Computed values

At the r2SCAN level, Sc4Fe (space group #87) ([001] axis strained uniaxially by -1.5%) shows an average transverse strain of 0.416 %.

At the r2SCAN level, delafossite PdCoO2 (space group #166) (+2% strain along [0001], no Poisson relaxation) shows a DOS within ~0.2 eV of EF of 0.138 states/eV per atom, an elastic strain energy of 7.225 meV/atom, a uniaxial normal stress (compression negative) of 11.03 GPa and a mean Fermi velocity ⟨vF⟩ of 5.509 10⁵ m/s.

At the r2SCAN level, AgCdInSe3 (space group Cc) shows a cell volume per atom of 28 Å^3/atom.

At the HSE06 level, SrAg2GeS2Se2 (space group #1) (biaxially strained by -1% in the (010) plane) shows a computed E_gap of 1.2 eV.

At the B3LYP level, C6H23N3NiO7S (space group #2) shows a net magnetization of 0.0 μ_B/atom.

According to LDA, C5FeSe5 (space group #15) has a harmonic mean of the directional hole effective masses of 0.997 m0.

At the PBEsol level, Ba2HFBr2 (space group #115) shows a low-frequency dielectric constant of 9.

According to DD-PBE0, BiN2F5 (space group #71) (same cell size and shape as SbN2F5) has a computed direct band gap of 7.991 eV.

According to PBEsol, InSnBi (space group #107) has a cell volume per atom of 28 Å^3/atom.

At the HSE06 level, CaCoF5 (space group #12) (biaxially strained by -3% in the (001) plane) shows a cell volume per atom of 14 Å^3/atom.

At the r²SCAN+D3(BJ) level, GeSiC (space group Ima2) (at 4.5 GPa) shows a cell volume per atom of 13 Å^3/atom.

At the HSE12 level, TiAu4 (space group #87) ([110] axis strained uniaxially by -3%) shows a DOS within ~0.2 eV of EF of 0.329 states/eV per atom, an elastic strain energy of 3.963 meV/atom and a uniaxial normal stress (compression negative) of -2.680 GPa.